crystal, system, theory, "log10(k_1/s⁻¹), forward step, T = 200 °C", "log10(k_1/s⁻¹), forward step, T = 300 °C", "log10(k_1/s⁻¹), forward step, T = 400 °C", log10 of the reverse reaction rate per site in s⁻¹ at unit coverages and 300 °C
the reaction SiH2OC(CH3)(CHC(CH3)(O))* → acac* + SiH2* on Ru(0001), acac: acetylacetonate, harmonic transition-state theory on RPBE//rev-vdW-DF2, 9.1, 10.0, 10.6, 8.7
the reaction SiH2OC(CH3)(CHC(CH3)(O))* → SiHOC(CH3)(CHC(CH3)(O))* + H* on Mo(110), -, harmonic transition-state theory on RPBE//rev-vdW-DF2, 12.3, 12.5, 12.6, 10.2